First-principles data

The initial uptake of (tert-butylimido)tris(dimethylamido)tantalum after the inhibitor aniline (100 Pa; a layer with a one-molecule gap in each cell wherever it stays) on W(110) (clean) vs. a-SiO2 (4.1 OH nm⁻²) (precursor pressure of 10 Pa) was studied in transition-state theory on r2SCAN+rVV10 (no better than guessing on published processes) (remark: this method missed its lab check on sticking probabilities; first steps on ideal surfaces, not a film's selectivity; one patch of a glass that a learned potential made; the slab has a lower form; this approach missed its lab check on selectivity; uptake on W(110) may be too high), where its log10 uptake rate on W(110) minus log10 uptake rate on SiO2 at 150 °C equals 0.0 and its log10 uptake rate on W(110) minus log10 uptake rate on SiO2 at 250 °C equals 0.0.

Within HSE06 hybrid DFT, a defect pair of an Al-on-Zn substitution and a N-on-O substitution (AlZn–NO) in InGaZnO4 (indium gallium zinc oxide) (space group No. 10) (ordered cation distribution, stable (not metastable) configuration for each charge state) (remark: the supercell may bias an open shell's anisotropy; not checked against measurements) is found to have a lowest of the three principal elastic dipole components, charge +1, Fermi level pinned to the VBM (positive = lattice dilation) of -4.6 eV, an intermediate principal value of the elastic dipole tensor (positive = expansive) for charge state +1, Fermi level at the VBM of -3.5 eV and a maximum eigenvalue of the elastic dipole tensor Pij for q = +1 and EF = E_VBM (positive = expansive) of 2.7 eV.

hydrolytic cleavage of the silicon–oxygen bond of the SiO2 model compound Si(OSiH3)2(OH)-OSiH3 facilitated by aqueous HF (3 additional explicit water molecules, 1 M etchant, associative pathway, not the lowest path found) was studied in ωB97M-V/SMD//B3LYP-D4 (remark: this method missed its lab check), where its maximum Gibbs energy rise from the reactants or any minimum to a later transition state at 25 °C equals 88.6 kJ mol⁻¹.

Within r2SCAN ΔSCF on r2SCAN+rVV10 geometries, an O atom (bonded to N) of intact adsorbed NO on clean Ru(0001) surface (adsorption density 0.99 nm⁻²) is found to have an O 1s binding energy (referenced to the Fermi level, calibrated to one measured line) of 530.20 eV.